First-principles data

the reaction Ni(CH2CHCH2)(Cp)* → Ni(Cp)* + CH2CHCH2* on Al/Ni-terminated NiAl(110) precovered with 2.1 CH2CHCH2 per nm², 0.94 nm² cell by rev-vdW-DF2 (remark: this method missed its lab check on clean surfaces' barriers; DFT didn't follow the whole path; the clean surface's value is doubtful) -> energy of the transition state less that on the clean surface, both relative to the gas -0.32 eV
the reaction MoOCl4* + B* → MoOCl3* + BCl* on Mo(110) precovered with 23.2 B per nm², 1.12 nm² cell by rev-vdW-DF2 (remark: this method missed its lab check on clean surfaces' barriers; the barrier may be too high, as the path starts above the reactants' lowest state; the clean surface was searched harder than the layer; DFT didn't follow the whole path; it binds differently on the clean surface) -> energy of the transition state less that on the clean surface, both relative to the gas 3.47 eV
the reaction RhCp(CO)2* → Rh(CO)2* + (Cp)* on Rh(111) precovered with 12.7 H per nm², 1.57 nm² cell by rev-vdW-DF2 (remark: this method missed its lab check on clean surfaces' barriers; DFT didn't follow the whole path; the clean surface's value is doubtful; it binds differently on the clean surface) -> energy of the transition state less that on the clean surface, both relative to the gas 0.76 eV
reaction Ru(CH2CHCHCH2)(PhEt)* → Ru(CH2CHCHCH2)* + PhEt* on Ru(0001) precovered with 0.6 PhEt per nm², 1.59 nm² cell, PhEt: ethylbenzene by r2SCAN+rVV10//rev-vdW-DF2 (remark: the same calculation in rev-vdW-DF2 missed its lab check on clean surfaces' barriers; the clean surface was searched harder than the layer) -> energy of the transition state less that on the clean surface, both relative to the gas 0.77 eV